cubic ordered Zn0.75Cd0.25O (P-43m)
functional: DFT (PBE)
shear modulus (VRH average): 32.86 GPa
aggregate Young's modulus Y (VRH): 90.23 GPa
highest Γ-point phonon frequency of the simulation cell: 491.5 1/cm
ΔE_mix vs. F-43m ZnO and F-43m CdO: 22.52 meV per atom

rhombohedral ZrNCl (R-3m)
functional: DFT (r2SCAN)
electron effective mass m*: 0.81 mₑ